Relaxed structures from a DFT study of interstitial F at the perfect screw dislocation in Si (Fd-3m)

They can include metastable forms and reference structures, such as a clean host or a free molecule. Learned potentials proposed many of the starting structures, and made any amorphous part.

The defect in the dipole's cell (FSi576), relaxed in r2SCAN:
577
Lattice="20.3435 -18.8596 1.9249 19.8426 18.8596 -1.9245 0 0 15.3992" pbc="T T T"
Si 28.888 9.818 -0.947
Si 13.284 8.965 -0.691
Si 26.654 9.077 -0.725
Si 13.278 6.61 -0.625
Si 15.504 9.768 -0.554
Si 24.412 13.011 -0.573
Si 17.761 5.875 -0.459
Si 24.434 5.927 -0.522
Si 19.973 9.038 -0.492
Si 22.193 9.845 -0.531
Si 15.507 12.125 -0.526
Si 22.19 12.203 -0.485
Si 19.979 6.682 -0.446
Si 17.724 12.93 -0.449
Si 17.788 3.522 -0.317
Si 17.706 15.284 -0.321
Si 19.916 16.103 -0.297
Si 19.855 18.454 -0.051
Si 15.733 0.364 -0.026
Si 39.068 0.383 0.001
Si 32.549 2.509 0.04
Si 13.568 -0.451 0.05
Si 5.596 0.444 0.08
Si 28.798 0.526 0.294
Si 34.637 3.491 0.337
Si 24.645 -3.506 0.394
Si 13.503 -2.81 0.362
Si 5.486 2.788 0.358
Si 26.868 -2.701 0.535
Si 11.317 -3.698 0.647
Si 7.717 3.51 0.609
Si 11.305 -6.017 0.722
Si 7.709 5.885 0.703
Si 29.144 -6.67 0.835
Si 29.999 6.668 0.855
Si 30.021 9.032 0.93
Si 9.054 -6.682 1.05
Si 9.925 9.017 0.969
Si 9.924 6.653 1.05
Si 31.359 -5.904 1.18
Si 27.749 6.01 1.188
Si 12.161 9.761 1.189
Si 25.543 9.852 1.246
Si 31.35 -3.527 1.272
Si 27.753 3.693 1.266
Si 14.408 5.845 1.346
Si 25.544 12.216 1.303
Si 6.764 -2.661 1.378
Si 12.202 2.68 1.351
Si 16.631 6.643 1.44
Si 23.32 6.708 1.412
Si 16.627 8.999 1.388
Si 23.316 9.065 1.377
Si 18.847 9.804 1.432
Si 14.381 12.911 1.382
Si 4.547 -3.486 1.498
Si 33.58 -2.801 1.515
Si 25.565 2.789 1.539
Si 14.423 3.487 1.494
Si 21.101 5.902 1.486
Si 18.841 12.159 1.471
Si 21.058 12.967 1.463
Si 10.284 -0.548 1.603
Si 18.912 2.734 1.641
F 31.566 2.751 1.57
Si 21.122 3.546 1.621
Si 21.032 15.32 1.6
Si 33.478 -0.448 1.792
Si 25.503 0.431 1.842
Si 23.336 -0.384 1.919
Si 35.707 0.35 1.894
Si 2.2 0.417 1.903
Si 12.403 0.356 1.884
Si 18.987 0.384 1.906
Si 16.78 -0.432 1.956
Si 6.675 -0.337 2.027
Si 19.16 -16.125 2.177
Si 21.37 -15.305 2.201
Si 21.278 -3.54 2.209
Si 16.831 -2.784 2.187
Si 21.347 -12.95 2.333
Si 19.088 -6.699 2.339
Si 21.307 -5.894 2.349
Si 14.618 -3.588 2.292
Si 23.489 -2.726 2.254
Si 35.653 2.687 2.267
Si 4.361 3.577 2.284
Si 16.888 -12.214 2.374
Si 23.566 -12.147 2.408
Si 16.876 -9.856 2.425
Si 23.565 -9.789 2.44
Si 19.098 -9.055 2.381
Si 14.631 -5.943 2.422
Si 14.66 -13.011 2.457
Si 25.79 -6.628 2.512
Si 10.153 -2.77 2.514
Si 12.412 -9.088 2.626
Si 25.785 -8.984 2.576
Si 12.415 -6.738 2.634
Si 28.038 -3.495 2.581
Si 28.027 -5.864 2.7
Si 8.813 2.869 2.655
Si 28.799 0.566 2.829
Si 31.134 5.949 2.752
Si 8.709 0.563 2.931
Si 28.888 9.834 2.909
Si 7.933 -5.863 3.038
Si 30.949 3.646 3.027
Si 11.058 5.85 3.043
Si 32.509 -6.747 3.103
Si 7.945 -3.494 3.155
Si 30.247 -2.77 3.22
Si 28.757 2.872 3.2
Si 11.061 3.484 3.185
Si 13.283 6.635 3.23
Si 26.65 6.724 3.173
Si 13.278 8.997 3.163
Si 26.657 9.08 3.153
Si 24.43 5.932 3.337
Si 15.505 9.779 3.294
Si 22.191 9.838 3.315
Si 15.5 12.136 3.32
Si 24.409 13 3.265
Si 34.715 -3.591 3.431
Si 17.756 5.866 3.388
Si 19.975 6.675 3.4
Si 19.971 9.031 3.355
Si 22.189 12.195 3.361
Si 17.719 12.938 3.401
Si 36.928 -2.789 3.541
Si 3.398 -2.717 3.479
Si 15.562 2.698 3.476
Si 17.778 3.511 3.528
Si 24.449 3.578 3.464
Si 17.698 15.294 3.531
Si 22.239 2.765 3.566
Si 19.909 16.106 3.556
Si 26.761 -0.342 3.72
Si 3.243 -0.377 3.818
Si 36.879 -0.437 3.775
Si 15.605 0.356 3.831
Si 22.291 0.415 3.833
Si 32.483 0.359 3.844
Si 39.085 0.383 3.826
Si 19.835 18.455 3.822
Si 13.38 -0.458 3.931
Si 20.1 -0.403 3.86
Si 5.408 0.439 3.898
Si 22.496 -16.093 4.099
Si 18.028 -15.344 4.136
Si 17.951 -3.569 4.127
Si 20.162 -2.755 4.105
Si 30.372 -0.55 4.147
Si 24.633 -3.489 4.241
Si 13.489 -2.802 4.21
Si 5.472 2.797 4.209
Si 18.005 -12.988 4.279
Si 24.687 -12.93 4.335
Si 20.227 -12.18 4.267
Si 20.219 -9.822 4.309
Si 22.443 -9.018 4.35
Si 15.754 -6.723 4.334
Si 22.437 -6.659 4.298
Si 17.973 -5.923 4.258
Si 34.524 3.501 4.256
Si 13.551 -12.237 4.447
Si 15.759 -9.08 4.367
Si 24.66 -5.851 4.393
Si 26.853 -2.668 4.361
Si 26.909 -12.149 4.506
Si 13.539 -9.881 4.505
Si 26.91 -9.794 4.517
Si 11.257 -3.523 4.461
Si 32.326 2.661 4.538
Si 7.657 3.685 4.494
Si 11.265 -5.898 4.558
Si 7.669 6.004 4.568
Si 29.147 -6.685 4.689
Si 29.989 6.697 4.749
Si 29.14 -9.044 4.764
Si 9.929 9.025 4.819
Si 30.008 9.052 4.791
Si 9.048 -6.663 4.905
Si 9.921 6.667 4.895
Si 31.399 -6.02 5.013
Si 31.414 -3.699 5.085
Si 27.777 5.905 5.064
Si 12.159 9.776 5.065
Si 25.527 9.877 5.096
Si 6.774 -2.694 5.196
Si 12.213 2.65 5.228
Si 27.723 3.535 5.221
Si 14.408 5.832 5.193
Si 16.628 8.996 5.232
Si 23.31 9.068 5.229
Si 25.53 12.23 5.157
Si 14.385 12.909 5.241
Si 4.554 -3.503 5.335
Si 14.432 3.47 5.347
Si 21.092 5.906 5.336
Si 16.631 6.638 5.288
Si 23.309 6.711 5.265
Si 18.85 9.803 5.279
Si 18.847 12.16 5.314
Si 21.066 12.97 5.308
Si 33.601 -2.814 5.361
Si 25.519 2.784 5.42
Si 21.046 15.326 5.442
Si 8.692 0.534 5.451
Si 18.904 2.736 5.487
Si 21.114 3.551 5.468
Si 33.667 -0.454 5.67
Si 6.574 -0.37 5.731
Si 18.967 0.384 5.732
Si 25.68 0.44 5.669
Si 16.777 -0.434 5.759
Si 23.456 -0.378 5.764
Si 2.198 0.415 5.801
Si 35.832 0.362 5.754
Si 12.301 0.325 5.878
Si 19.165 -16.127 6.021
Si 21.376 -15.313 6.044
Si 16.824 -2.784 6.028
Si 14.614 -3.591 6.137
Si 21.286 -3.532 6.064
Si 23.502 -2.72 6.114
Si 35.684 2.701 6.104
Si 4.357 3.575 6.138
Si 21.352 -12.958 6.18
Si 16.886 -12.208 6.23
Si 19.099 -9.049 6.234
Si 19.091 -6.693 6.193
Si 21.312 -5.888 6.201
Si 14.664 -13.006 6.339
Si 23.571 -12.154 6.257
Si 16.877 -9.851 6.279
Si 23.564 -9.798 6.288
Si 14.631 -5.946 6.263
Si 25.792 -9.016 6.42
Si 12.407 -6.726 6.436
Si 25.786 -6.654 6.356
Si 28.009 -3.502 6.402
Si 8.823 2.756 6.361
Si 12.405 -9.083 6.453
Si 28.011 -5.869 6.542
Si 10.162 -2.88 6.507
Si 31.1 3.505 6.511
Si 31.133 5.872 6.588
Si 30.36 -0.577 6.664
Si 10.267 -0.574 6.782
Si 28.88 9.835 6.767
Si 7.916 -5.858 6.897
Si 30.258 -2.886 6.927
Si 11.042 5.845 6.885
Si 32.505 -6.729 6.998
Si 7.914 -3.494 7.033
Si 11.03 3.478 7.006
Si 26.636 6.741 6.986
Si 13.285 8.964 7.006
Si 26.647 9.088 6.982
Si 28.894 2.757 7.113
Si 13.279 6.609 7.074
Si 15.507 9.764 7.141
Si 24.412 13.011 7.127
Si 17.761 5.876 7.241
Si 24.425 5.931 7.183
Si 19.973 9.039 7.208
Si 22.193 9.846 7.169
Si 15.511 12.119 7.163
Si 22.189 12.204 7.215
Si 17.727 12.928 7.247
Si 34.716 -3.597 7.284
Si 3.419 -2.72 7.319
Si 15.579 2.706 7.335
Si 24.416 3.577 7.334
Si 19.979 6.683 7.255
Si 36.925 -2.787 7.4
Si 22.215 2.765 7.419
Si 17.79 3.522 7.383
Si 17.712 15.283 7.372
Si 19.921 16.101 7.398
Si 32.4 0.325 7.544
Si 22.283 0.412 7.64
Si 19.862 18.452 7.641
Si 13.569 -0.45 7.75
Si 3.376 -0.376 7.673
Si 20.077 -0.405 7.687
Si 26.659 -0.375 7.713
Si 36.877 -0.437 7.668
Si 15.735 0.365 7.673
Si 39.066 0.384 7.699
Si 5.599 0.444 7.777
Si 22.489 -16.091 7.958
Si 18.048 -15.337 7.981
Si 17.941 -3.564 7.974
Si 20.152 -2.755 7.951
Si 28.778 0.528 7.995
Si 18.015 -12.984 8.127
Si 20.233 -12.178 8.113
Si 22.436 -6.664 8.148
Si 17.965 -5.92 8.107
Si 24.642 -3.508 8.094
Si 13.504 -2.809 8.061
Si 5.488 2.787 8.054
Si 34.527 3.475 8.083
Si 24.688 -12.929 8.194
Si 20.222 -9.823 8.157
Si 15.752 -9.078 8.219
Si 22.443 -9.02 8.198
Si 15.745 -6.721 8.186
Si 24.659 -5.865 8.24
Si 26.863 -2.7 8.236
Si 32.313 2.641 8.24
Si 13.524 -12.22 8.3
Si 11.318 -3.697 8.346
Si 7.719 3.509 8.306
Si 26.904 -12.13 8.403
Si 13.523 -9.857 8.357
Si 26.908 -9.78 8.394
Si 11.305 -6.015 8.423
Si 7.709 5.884 8.401
Si 29.144 -6.673 8.534
Si 29.143 -9.037 8.615
Si 30.007 6.685 8.572
Si 30.018 9.042 8.636
Si 9.924 6.651 8.749
Si 9.925 9.014 8.667
Si 9.051 -6.67 8.754
Si 31.36 -5.908 8.877
Si 27.758 6.009 8.888
Si 12.161 9.756 8.887
Si 31.357 -3.534 8.967
Si 27.738 3.689 8.977
Si 14.408 5.846 9.046
Si 25.539 9.858 8.953
Si 25.542 12.221 9.007
Si 6.764 -2.661 9.077
Si 12.203 2.681 9.05
Si 16.631 6.644 9.14
Si 23.316 6.712 9.118
Si 16.626 9 9.087
Si 23.314 9.068 9.08
Si 18.847 9.804 9.132
Si 14.389 12.889 9.075
Si 4.547 -3.486 9.197
Si 33.591 -2.816 9.209
Si 25.555 2.793 9.247
Si 14.423 3.488 9.194
Si 21.099 5.904 9.189
Si 18.841 12.159 9.17
Si 21.058 12.967 9.163
Si 10.284 -0.547 9.303
Si 18.907 2.735 9.346
Si 21.115 3.548 9.331
Si 21.033 15.321 9.299
Si 33.486 -0.472 9.48
Si 25.495 0.433 9.548
Si 23.331 -0.385 9.622
Si 2.206 0.417 9.599
Si 12.404 0.357 9.584
Si 18.987 0.385 9.608
Si 35.707 0.355 9.594
Si 16.78 -0.431 9.657
Si 6.675 -0.337 9.726
Si 19.164 -16.124 9.874
Si 21.373 -15.305 9.897
Si 21.276 -3.541 9.909
Si 16.831 -2.783 9.888
Si 35.668 2.699 9.949
Si 21.348 -12.95 10.031
Si 19.087 -6.7 10.039
Si 21.306 -5.895 10.049
Si 14.618 -3.586 9.992
Si 23.487 -2.726 9.955
Si 4.367 3.576 9.98
Si 16.883 -12.217 10.074
Si 23.566 -12.147 10.107
Si 16.875 -9.859 10.126
Si 23.564 -9.79 10.139
Si 19.096 -9.056 10.081
Si 14.631 -5.941 10.122
Si 14.66 -13.023 10.169
Si 25.789 -6.631 10.211
Si 10.153 -2.769 10.215
Si 31.147 3.487 10.247
Si 12.411 -9.083 10.329
Si 25.785 -8.986 10.276
Si 12.416 -6.735 10.334
Si 28.038 -3.501 10.278
Si 28.026 -5.869 10.398
Si 8.813 2.868 10.354
Si 31.153 5.852 10.413
Si 28.797 0.558 10.511
Si 8.709 0.563 10.631
Si 28.888 9.838 10.612
Si 7.931 -5.857 10.743
Si 11.058 5.85 10.743
Si 32.51 -6.754 10.799
Si 28.907 2.862 10.804
Si 7.944 -3.49 10.858
Si 30.249 -2.786 10.912
Si 11.061 3.484 10.885
Si 13.282 6.634 10.931
Si 26.658 6.72 10.872
Si 13.277 8.997 10.864
Si 26.66 9.078 10.854
Si 24.436 5.933 11.038
Si 15.505 9.777 10.997
Si 22.189 9.84 11.018
Si 15.501 12.133 11.023
Si 24.407 13.003 10.968
Si 34.734 -3.622 11.11
Si 17.754 5.868 11.09
Si 19.973 6.677 11.102
Si 19.969 9.033 11.057
Si 22.187 12.197 11.063
Si 17.72 12.936 11.102
Si 36.938 -2.797 11.235
Si 3.398 -2.717 11.179
Si 15.56 2.699 11.178
Si 17.775 3.512 11.232
Si 24.452 3.579 11.171
Si 17.7 15.291 11.23
Si 22.242 2.766 11.272
Si 19.91 16.105 11.257
Si 26.766 -0.344 11.417
Si 3.244 -0.378 11.517
Si 36.899 -0.442 11.456
Si 32.503 0.331 11.522
Si 15.605 0.357 11.531
Si 22.291 0.415 11.536
Si 39.1 0.381 11.519
Si 19.838 18.455 11.522
Si 13.379 -0.457 11.631
Si 20.1 -0.403 11.562
Si 5.408 0.439 11.597
Si 22.504 -16.094 11.793
Si 18.04 -15.344 11.83
Si 17.951 -3.569 11.827
Si 20.162 -2.755 11.805
Si 30.38 -0.564 11.814
Si 24.635 -3.49 11.94
Si 13.489 -2.801 11.91
Si 5.472 2.797 11.909
Si 34.535 3.491 11.929
Si 18.01 -12.988 11.975
Si 24.687 -12.93 12.034
Si 20.229 -12.179 11.966
Si 20.221 -9.822 12.008
Si 22.443 -9.017 12.049
Si 15.755 -6.724 12.034
Si 22.437 -6.659 11.998
Si 17.973 -5.923 11.957
Si 32.321 2.66 12.039
Si 13.538 -12.236 12.137
Si 15.757 -9.08 12.066
Si 24.66 -5.852 12.092
Si 26.855 -2.671 12.057
Si 26.91 -12.151 12.205
Si 13.538 -9.883 12.205
Si 26.91 -9.797 12.217
Si 11.257 -3.522 12.161
Si 7.657 3.685 12.194
Si 11.264 -5.896 12.258
Si 7.669 6.004 12.268
Si 29.146 -6.691 12.387
Si 30.016 6.663 12.4
Si 29.139 -9.048 12.463
Si 9.929 9.025 12.52
Si 30.018 9.025 12.474
Si 9.048 -6.66 12.608
Si 9.921 6.667 12.595
Si 31.399 -6.033 12.711
Si 27.804 5.888 12.748
Si 31.414 -3.715 12.777
Si 12.158 9.775 12.767
Si 25.528 9.875 12.795
Si 6.773 -2.693 12.899
Si 12.211 2.65 12.929
Si 27.814 3.513 12.852
Si 14.407 5.833 12.894
Si 16.627 8.997 12.936
Si 23.311 9.068 12.929
Si 25.53 12.229 12.857
Si 14.384 12.906 12.947
Si 4.552 -3.501 13.037
Si 33.62 -2.874 13.035
Si 14.43 3.47 13.049
Si 21.094 5.906 13.036
Si 16.629 6.639 12.991
Si 23.311 6.711 12.964
Si 18.848 9.804 12.981
Si 18.845 12.161 13.017
Si 21.064 12.971 13.011
Si 25.581 2.785 13.096
Si 21.043 15.327 13.145
Si 8.691 0.534 13.152
Si 18.905 2.736 13.188
Si 21.116 3.551 13.17
Si 33.721 -0.535 13.294
Si 6.572 -0.37 13.432
Si 35.858 0.343 13.438
Si 18.967 0.384 13.433
Si 25.691 0.44 13.364
Si 16.777 -0.434 13.459
Si 23.464 -0.376 13.463
Si 2.2 0.415 13.501
Si 12.3 0.325 13.578
Si 19.189 -16.129 13.704
Si 21.393 -15.312 13.738
Si 16.824 -2.784 13.727
Si 35.734 2.69 13.749
Si 14.614 -3.592 13.836
Si 21.289 -3.531 13.763
Si 23.506 -2.718 13.813
Si 4.358 3.575 13.84
Si 21.355 -12.957 13.878
Si 16.887 -12.209 13.924
Si 19.1 -9.049 13.933
Si 19.093 -6.693 13.892
Si 21.313 -5.887 13.9
Si 14.666 -13.013 14.02
Si 23.573 -12.153 13.956
Si 16.878 -9.852 13.976
Si 23.565 -9.798 13.988
Si 14.631 -5.946 13.962
Si 31.093 3.504 14.027
Si 12.406 -9.083 14.147
Si 25.792 -9.017 14.119
Si 12.407 -6.726 14.135
Si 25.785 -6.655 14.055
Si 28.008 -3.508 14.098
Si 8.821 2.756 14.062
Si 28.011 -5.873 14.24
Si 10.162 -2.88 14.207
Si 30.354 -0.593 14.328
Si 31.146 5.864 14.262
Si 10.266 -0.574 14.482
Si 7.916 -5.859 14.599
Si 30.259 -2.897 14.619
Si 11.041 5.846 14.586
Si 32.503 -6.73 14.701
Si 7.915 -3.494 14.735
Si 11.028 3.478 14.707
Si 26.648 6.729 14.668
Si 28.92 2.747 14.801
Si 34.715 -3.6 14.992
Si 3.417 -2.718 15.022
Si 15.578 2.706 15.035
Si 24.449 3.572 15.01
Si 36.925 -2.793 15.101
Si 32.463 0.19 15.14
Si 22.236 2.765 15.11
Si 22.287 0.412 15.337
Si 3.373 -0.375 15.377
Si 20.08 -0.404 15.386
Si 26.674 -0.375 15.408
Si 36.882 -0.443 15.367
Si 22.49 -16.092 15.659
Si 18.084 -15.336 15.66
Si 17.942 -3.564 15.673
Si 20.154 -2.754 15.65
Si 18.018 -12.983 15.821
Si 20.235 -12.176 15.812
Si 22.438 -6.662 15.848
Si 17.966 -5.92 15.806
Si 24.688 -12.929 15.894
Si 20.224 -9.821 15.855
Si 15.753 -9.078 15.916
Si 22.445 -9.019 15.897
Si 15.746 -6.721 15.885
Si 24.661 -5.864 15.939
Si 13.531 -12.22 15.981
Si 26.904 -12.129 16.104
Si 13.524 -9.857 16.051
Si 26.908 -9.779 16.094
Si 29.144 -9.035 16.316
